{"formula": "BeHg₂Te₃", "sg": "P3m1, no. 156", "case": "substitutional Ag on the Hg site (site 2 of 4), dopant: Ag, 25%", "xc": "DFT-LDA", "computed HOMO-LUMO gap [eV]": 0.000}
{"formula": "ferroelectric lithium niobate", "case": "substitutional Rh on the Nb site, on 1 of 8 sublattice sites", "xc": "Hartree-Fock", "computed HOMO-LUMO gap [eV]": 5.027}
{"formula": "Cd₂Hg₂S₃Te", "sg": "Pm, no. 6", "xc": "r2SCAN meta-GGA", "computed HOMO-LUMO gap [eV]": 0.000}
{"formula": "Ba₃Al₂Sn₃", "sg": "P2₁/m, no. 11", "case": "neutral Ba monovacancy (12-fold site), 32 atoms/cell", "xc": "N12", "computed HOMO-LUMO gap [eV]": 0.000}
{"formula": "SiO₂ (silica)", "sg": "P1, no. 1", "case": "substitutional Br on the O site (site 3 of 8), on 1 of 32 sublattice sites", "xc": "r2SCANh", "computed HOMO-LUMO gap [eV]": 3.334, "total spin magnetic moment of the cell [μB]": 1, "largest on-site spin moment [μB]": 0.297}
{"formula": "InGa5Al2P8", "sg": "Pm", "case": "neutral P interstitial, 32-atom cell", "xc": "SOGGA11", "computed HOMO-LUMO gap [eV]": 0.000}
{"formula": "K₃Cu₂O₄", "sg": "Cmcm, no. 63", "case": "neutral K monovacancy (6-fold site), 36 atoms/cell", "xc": "HISS", "computed HOMO-LUMO gap [eV]": 2.404, "total spin magnetic moment of the cell [μB]": 3, "largest on-site spin moment [μB]": 0.714}
{"formula": "NaAgCl₆", "sg": "P1̄, no. 2", "case": "substitutional S on the Cl site (3-fold site), on 1 of 24 sublattice sites", "xc": "HSE06+D3(BJ)", "computed HOMO-LUMO gap [eV]": 1.687, "total spin magnetic moment of the cell [μB]": 1, "largest on-site spin moment [μB]": 0.634}
{"formula": "Bi₄Sb₂Se₄Te₅", "sg": "P1, no. 1", "case": "substitutional Si on the Sb site (next to 4 Se and 2 Te), on 1 of 4 sublattice sites", "xc": "HLE17", "computed HOMO-LUMO gap [eV]": 0.000}
{"formula": "InAl5P3Sb3", "sg": "P3m1", "case": "neutral P vacancy (site 1 of 3), 48-atom cell", "xc": "BEEF-vdW", "remark": "doubtful: the moment doesn't fit the electron count, so bands are partly filled on this k-mesh", "computed HOMO-LUMO gap [eV]": 0.000}
{"formula": "Zr₃Ni₄Sb₂As₂", "sg": "Fmm2, no. 42", "case": "neutral Ni on the Zr site (10-fold site), 33 atoms/cell", "xc": "r2SCAN+rVV10", "remark": "doubtful: the moment doesn't fit the electron count, so bands are partly filled on this k-mesh", "computed HOMO-LUMO gap [eV]": 0.000}
{"formula": "ZnTiSiO₅", "sg": "Cc, no. 9", "case": "substitutional Al on the Zn site, on 1 of 4 sublattice sites", "xc": "DD-r2SCANH", "computed HOMO-LUMO gap [eV]": 3.224, "total spin magnetic moment of the cell [μB]": 1, "largest on-site spin moment [μB]": 0.751}